Task: estimate the HISS result for B_Ga-Li_Ga in gallium mononitride (spin state with total moment 1 μB for defect charge +1 and 0 μB for defect charge 0, metastable form of the defect at charge 0) (remark: the same atoms are lower as another defect; such values missed their lab check).
Answer: full width at half maximum of the emission band at 0 K for electron capture at charge +1 0.39 eV and luminescence band width at 0 K for capture of a hole by the defect with charge 0 0.46 eV

Q: What does HISS give for Ru_Ti in tetragonal strontium titanium trioxide (I4/mcm) (total magnetization (μB): 3 for q = +1, 2 for q = 0) (remark: depends on the cell's size; may include a distortion of the host itself; such values missed their lab check)?
A: The full width at half maximum of the emission band at 0 K for electron capture at charge +1 is 0.60 eV and the luminescence band width at 0 K for capture of a hole by the defect with charge 0 is 0.58 eV.

Q: What does HSE give for V_Ga-H_i in beta-gallium sesquioxide (4-fold O-coordinated Ga site, mean distance 1.84 Å, total magnetic moment 1 μB for q = +1 and 2 μB for q = 0, metastable configuration for q = +1) (remark: may be a broken-symmetry spin state; one charge is never the lowest (negative U); the spin is unsure; such values missed their lab check)?
A: The full width at half maximum of the emission band at 0 K for electron capture at charge +1 is 0.51 eV.

Task: estimate the DD-r2SCAN result for O_C-V_C in 4H-carborundum (P6_3mc) (hk configuration on C sites, total magnetic moment 1 μ_B for q = +1 and 0 μ_B for q = 0) (remark: such values missed their lab check).
Answer: full width at half maximum of the emission band at 0 K for electron capture at charge +1 0.42 eV and luminescence band width at 0 K for capture of a hole by the defect with charge 0 0.39 eV

Q: What does DD-r2SCAN give for C_Si-V_N in beta-trisilicon tetranitride (P6_3/m) (3-fold Si-coordinated N site, mean distance 1.74 Å, total magnetic moment 1 μB for q = -2 and 0 μB for q = -3, metastable configuration for q = -2) (remark: it has rearranged away from the named sites; the same atoms are lower as another defect; such values missed their lab check)?
A: The full width at half maximum of the emission band at 0 K for electron capture at charge -2 is 0.54 eV and the luminescence band width at 0 K for capture of a hole by the defect with charge -3 is 0.73 eV.

Q: What does DD-r2SCAN give for Co_Al in corundum (aluminum(III) oxide) (spin state with total moment 2 μB for defect charge 0 and 3 μB for defect charge -1, metastable form of the defect at charge 0) (remark: a lower electronic state was found; such values missed their lab check)?
A: The full width at half maximum of the emission band at 0 K for electron capture at charge 0 is 0.79 eV and the luminescence band width at 0 K for capture of a hole by the defect with charge -1 is 0.71 eV.

Task: estimate the DD-r2SCAN result for Cr_La in hexagonal lanthanum sesquioxide (P-3m1) (total magnetization (μB): 1 for q = +4, 0 for q = +3) (remark: an unsure charge correction; such values missed their lab check).
Answer: full width at half maximum of the emission band at 0 K for electron capture at charge +4 0.46 eV

Q: What does HISS give for In_Hf-Nb_Hf in monoclinic hafnium(IV) oxide (spin state with total moment 1 μB for defect charge -1 and 2 μB for defect charge -2, metastable form of the defect at charge -1) (remark: the pair isn't bound at some charges; the host also self-traps holes; such values missed their lab check)?
A: The luminescence band width at 0 K for capture of a hole by the defect with charge -2 is 0.58 eV.